DFT results

crystal	space group	theory	energy of the lowest competing structure found in a search relative to this crystal (both relaxed with a machine-learning potential, not DFT) [meV/atom]
ScBe<sub>4</sub>C<sub>2</sub>N	R3m	a learned potential	109